Mg$_{34}$SiTe$_{36}$ [P$\bar{4}$m2, no. 115] / DFT-HSE06 / calculated VBM–CBM gap 1.64 eV
Mn$_{5}$Ge$_{4}$O$_{18}$ [C2/m, no. 12] / DFT-r2SCAN / bulk elastic modulus 131 GPa
LaNd$_{3}$Ag$_{4}$Cl$_{16}$ [P$\bar{4}$, no. 81] / r2SCAN+rVV10 (remark: 4f moments left out) / net magnetic moment μ 0.00 μB per atom
Ti$_{6}$V$_{2}$C$_{3}$N$_{4}$ [I4/mmm, no. 139], dilute Cu impurity / DFT-r2SCAN / dilute heat of solution of Cu 2.64 eV / Cu solution enthalpy at saturation 2.64 eV / volume change per Cu solute atom -0.1 Å3 / enthalpy of solution at saturation relative to that from the pure element 0.00 eV
V3Re4Al [I4/mmm], (104) surface / DFT-r2SCAN / surface energy γ 3.45 J m-2
Mg2Pt13Ag5 [R3m], (0001) surface / DFT-r2SCAN / H$_{2}$O adsorption energy (r2SCAN) -0.34 eV / NH$_{3}$ adsorption energy (r2SCAN) -0.88 eV / r2SCAN adsorption energy difference (H$_{2}$O minus NH$_{3}$) 0.55 eV
(110) Li$_{5}$AuO$_{4}$ surface [C2/m, no. 12] / DFT-r2SCAN / surface energy γ 0.57 J m-2
(100) YPtAu$_{2}$ surface [Pmmn, no. 59] / DFT-r2SCAN / surface energy γ 1.10 J m-2
Ca$_{6}$GeAsN$_{2}$ [P4$_{2}$/mnm, no. 136] / DFT-r2SCAN / bulk elastic modulus 64 GPa
brownmillerite Sr$_{2}$In$_{2}$O$_{5}$ [Ima2, no. 46] / DFT-r2SCAN / lowest formation energy of an A$_{B}$ + B$_{A}$ antisite defect pair 1.72 eV
Ru$_{3}$SeS$_{5}$ [P2$_{1}$2$_{1}$2$_{1}$, no. 19] / DFT-HSE06 / calculated VBM–CBM gap 1.57 eV
MnCo$_{3}$B$_{2}$ [Fmm2, no. 42] / DFT-r2SCAN / maximum local magnetic moment 2.82 Bohr magnetons / μ_0M_s 1.45 T / Fermi-level spin polarization magnitude 21 % / energy of the lowest non-ferromagnetic order relative to the ferromagnetic state 72 meV per magnetic atom